Simulation summary

DFT (PBEsol) gives CoCuBi3 [P63mc] a formation energy of 0.18 eV/atom. OFR2 predicts that ZrMnPd6 [P4/mmm] has a formation energy of -0.56 eV/atom. DFT (r2SCAN) predicts that TaRh [P21/m] has a formation energy of -0.50 eV/atom. r²SCAN+D3(BJ)-ATM predicts that YbPd2Pt [P4/mmm] has a formation energy of -0.76 eV/atom. RPA@r²SCAN predicts that V5Zn2Al [I4/mmm] has a formation energy of -0.08 eV/atom. WC gives In4Ga2N3As3 [P3m1] (remark: doubtful: it includes the strain energy of another functional's geometry) a formation energy of 0.01 eV/atom. PET-OMat-S (machine-learned potential) gives Sr2Mn4GaSi3 [Amm2] a formation energy of -0.27 eV/atom. hybrid DFT (HSE06) gives Sc2Rh4ZnGe [R-3m] a formation energy of -1.12 eV/atom. DFT (r2SCAN) gives Ge5SSe4 [I4/m] a formation energy of -0.14 eV/atom. HSE06+D3(BJ) gives PdTeSe [P-3m1] a formation energy of -0.37 eV/atom. DFT (PBEsol) gives Ce2MnRuSi2 [P-4m2] a formation energy of -0.61 eV/atom. DFT (LDA) predicts that ZrNbSnS6 [P3m1] (remark: doubtful: it includes the strain energy of another functional's geometry) has a formation energy of -1.18 eV/atom.